Computed values

a (010)-oriented Fe$_{3}$Si$_{4}$ surface (No. 12) (slab thickness = 3.6 Å) was studied in MS1, where its density of states within about 0.2 eV of the Fermi energy equals 0.437 states/eV per atom, its degree of spin polarisation around E$_{F}$ equals -5.82 % and its maximum local spin moment equals 2.600 μB.

Iron substituting for nickel (site 3 of 4) in Ni$_{8}$Y$_{3}$Ca (No. 8) (1-in-24 replacement) was studied in DFT-LDA, where its density of states within about 0.4 eV of the Fermi energy equals 0.788 states/eV per atom, its degree of spin polarisation around E$_{F}$ equals -10.71 %, its total spin magnetic moment of the cell equals 3.174 μB and its maximum local spin moment equals 2.471 μB.

Within HSE, NbTiGe (No. 139) is found to have a density of states within about 0.4 eV of the Fermi energy of 0.450 states/eV per atom.

Within DFT-LDA, a (010)-oriented PdCsTe surface (No. 12) (slab thickness = 6.9 Å) (remark: doubtful: it includes the strain energy of another functional's geometry) is found to have a surface energy of 0.67 J/m^2.

Within r²SCAN, a (110)-oriented Al$_{5}$PtIr$_{4}$ surface (No. 123) (slab thickness = 8.3 Å) is found to have a density of states within about 0.2 eV of the Fermi energy of 0.477 states/eV per atom.

Nb5AsTe2 (Pm) (far pair) was studied in PET-MAD-S 1.6 (machine-learned potential), where its binding energy E$_{b}$ of the defect pair (negative for attraction) equals -0.765 eV.

Within DFT-LDA, hafnium substituting for tantalum (site 2 of 2) in TaSi$_{2}$C$_{3}$ (No. 8) (1-in-6 replacement) is found to have a density of states within about 0.4 eV of the Fermi energy of 0.256 states/eV per atom.

Within HSE03, aluminum substituting for zinc (4-fold site) in GaZn$_{3}$Pt$_{4}$Sr$_{2}$ (No. 21) (1-in-9 replacement) is found to have a density of states within about 0.4 eV of the Fermi energy of 0.305 states/eV per atom.

Within HSEsol+SOC, a (100)-oriented TaYGe surface (No. 129) (slab thickness = 8.0 Å) is found to have a workfunction of 3.88 eV.

Within r2SCAN+D4, P substituting for O in ZnAl2O4 spinel (Fd-3m) (1 in 16) is found to have a substitution energy of 9.02 eV.

Within r²SCAN, a (100)-oriented PbRb$_{2}$O$_{3}$ surface (No. 62) (slab thickness = 9.1 Å) is found to have a calculated direct band gap of 0.477 eV.

Within r²SCAN, the (10-11) surface of Mg2Rh3Ge2 (R-3m) (7.2 Å film) is found to have an average nearest-neighbor distance ⟨d$_{NN}$⟩ of 2.468 Å, a distance between the top and bottom atomic planes of the slab of 6.089 Å and a minimum interatomic distance of 2.377 Å.

Au substituting for Zn (site 2 of 2) in CdHgZnS3 (Pmm2) (1 in 4) was studied in r2SCAN-L (remark: doubtful: it includes the strain energy of another functional's geometry), where its substitution energy equals 2.64 eV.

Within r2SCAN+SOC, the (101) surface of BaRh2Ge2 (I4/mmm) (11.8 Å film) is found to have a surface energy of 1.27 J/m^2.

Within r2SCAN+rVV10, a neutral cobalt antisite on the scandium site in GaNiCoSc (No. 216) (32-atom host supercell, chemical potentials taken from the elemental phases) is found to have a formation enthalpy of 1.37 eV.

Within GGA-PBEsol, the (110) surface of WRu2Zn (P4/mmm) (4.3 Å film) is found to have a surface energy of 2.53 J/m^2.

Within r²SCAN, Cr5S8 (C2/m) (remark: not the ground state) is found to have a maximum local spin moment of 2.863 μB.

Within r²SCAN, Sc4Zr2Al2SiC (I4/mmm) is found to have a formation enthalpy of -0.42 eV/atom.

Within PET-OMat-S (machine-learned potential), a (100)-oriented Al$_{4}$Ni$_{2}$CoIr surface (No. 107) (slab thickness = 4.0 Å) is found to have a surface energy of 1.81 J/m^2.

Within GGA-PBEsol, In$_{2}$Sc$_{3}$Y$_{3}$N$_{8}$ (No. 10) is found to have an average distance from Sc to its 6 nearest neighbors of 2.313 Å.

Within HSEsol, a neutral N vacancy (site 4 of 4) in Ga5AlN6 (Pmm2) (48-atom cell) is found to have a calculated largest energy gap near the Fermi level of 2.802 eV, a calculated HOMO-LUMO gap of 0.000 eV, a total spin magnetic moment of the cell of 1 μB and a maximum local spin moment of 0.147 μB.

Selenium substituting for antimony (6-fold site) in super-Cmcm InSb (1-in-12 replacement) was studied in GGA-PBEsol (remark: doubtful), where its density of states within about 0.4 eV of the Fermi energy equals 0.367 states/eV per atom.

La2ScGe2 (P4/mbm) was studied in vdW-DF3-opt2, where its density of states within about 0.4 eV of the Fermi energy equals 0.865 states/eV per atom.

SnIn$_{3}$Ag$_{2}$Zr$_{2}$ (No. 69) was studied in r²SCAN, where its density of states within about 0.4 eV of the Fermi energy equals 0.336 states/eV per atom and its mixing energy relative to ZrAgIn$_{2}$ and ZrAgSn$_{2}$ in the P4/mmm structure equals -18.23 meV per atom.